Calculated properties

Compound & Case & Theory & Remark & Result \\
\hline
CH$_3$C adsorbed on the (110) facet of Mo$_5$Si$_3$ with Si as the terminating layer & - & optB88-vdW//rev-vdW-DF2 & the same calculation in rev-vdW-DF2 missed its lab check & formation energy ΔE$_f$ with respect to gaseous CH$_4$ and H$_2$ 1.36 eV \\
Ge DB with Ge_2O backbonding near the Al$_2$O$_3$/Ge(001) interface & 0.9 Å into the Ge from interface 1, the upper (001) face of Ge against Al2O3, total charge +1, reaction: Ge-H + H on an anion → bare Ge + H2 & r²SCAN + transition-state theory with a kT/h prefactor & one path at one site in one model; not checked against measurements & order of magnitude, log10(k/s⁻¹), of the forward rate with zero-point vibrational energy correction at 125 °C -6.2; order of magnitude, log10(k/s⁻¹), of the forward rate with zero-point vibrational energy correction at 400 °C 1.8 \\
dissociation of adsorbed CH$_3$CH$_2$CH$_2$ into adsorbed CH$_3$CH$_2$CH and H on Ru(10$\bar{1}$5) & - & r²SCAN+rVV10//rev-vdW-DF2 & not checked against measurements & ΔE$_r$ (each adsorbed species calculated separately) -0.18 eV \\
perovskite modification of SrTiO$_3$ & stress-free, space group Cc, pseudocubic axes a ≤ b ≤ c, single domain at 0 K and fixed strain & r²SCAN+rVV10 with PBEsol's Born charges and ε∞ & this method missed its lab check; functionals disagree on whether it's polar; the soft mode is very sensitive to the pseudopotentials; the cell is polar, so this may be a frozen ferroelectric's response; its symmetry isn't settled; omits the quantum motion that keeps real SrTiO3 non-polar & lowest principal static dielectric constant 337; intermediate principal static dielectric constant 580; largest eigenvalue of the static dielectric tensor 1040 \\
the gas-phase reaction BMe2(CH2tBu) → BMe2 + CH2tBu & - & a collision-limit estimate on r²SCAN-D4//PBE0-D3(BJ) & not checked against measurements & maximum possible log10 k∞ at 200 °C, k∞ in s⁻¹ -21.3; maximum possible log10 k∞ at 300 °C, k∞ in s⁻¹ -14.0; maximum possible log10 k∞ at 400 °C, k∞ in s⁻¹ -8.8 \\
In-doped wurtzite Al$_{0.75}$Sc$_{0.25}$N with In on 2.08% of cation sites & 0 GPa, Al$_{35}$Sc$_{12}$InN$_{48}$ quasirandom supercell, single configuration & r²SCAN+rVV10 & - & effective coordination number of N 3.8; average bond length of N 1.934 Å \\
gas-phase dissociation MoCl3(NMe2) → MoCl3 + NMe2 & - & ωB97M-V//ωB97X-D3(BJ) & not checked against measurements & bond cleavage energy at 0 K 2.76 eV \\
the gas-phase reaction Al(CH3CH(CH2)CH3)2Cp → Al(CH3CH(CH2)CH3)(CH3CHCH2)Cp + CH3 & - & a collision-limit estimate on PBE0-D3(BJ) with Lindemann falloff & not checked against measurements & common logarithm of an upper bound to k in s⁻¹ at 300 °C, N$_2$ bath gas at 100 Pa -10.0 \\